orthorhombic Li7Sn2 (Cmmm, no. 65), n-type conduction by HSE06 with spin–orbit coupling → Seebeck coefficient at room temperature and a carrier concentration of 1e+18 cm⁻³ -8 uV/K, Seebeck coefficient at room temperature and a carrier concentration of 1e+19 cm⁻³ -8 uV/K, Seebeck coefficient at room temperature and a carrier concentration of 1e+20 cm⁻³ -7 uV/K, Seebeck coefficient at room temperature and a carrier concentration of 1e+21 cm⁻³ -4 uV/K